zinc-blende Sn0.5Si0.5 | r2SCAN, on the structure from r2SCAN+rVV10 | r2SCAN electronic dielectric constant ε∞: 14.55